Calculated properties

[PET-OMAD-S (machine-learned potential)] NbV2C2 (R-3m): elastic stiffness c44 = 85.29 GPa, VRH Poisson's ratio = 0.296, longitudinal acoustic velocity (polycrystalline average) = 7.486 km s⁻¹, speed of sound (shear waves, polycrystal) = 4.029 km s⁻¹, Debye temperature (elastic) = 604.6 K
[DFT (r2SCAN)] 1T-palladium diselenide (P-3m1), -1.2% strain applied along the [0001] axis: density of electronic states g(E) within roughly 0.2 eV on either side of the Fermi level = 0.374 states/eV per atom, avg. Fermi velocity vF = 5.109 10⁵ m/s, strain energy = 0.310 meV per atom, applied uniaxial stress (σ > 0 for tension) = -0.391 GPa
[DFT (r2SCAN)] Nb2Mn3Co (R-3m): density of electronic states g(E) within roughly 0.2 eV on either side of the Fermi level = 0.991 states/eV per atom
[PET-OMat-S (machine-learned potential)] GdCoGe3 (Cmmm): E_form = -0.53 eV atom⁻¹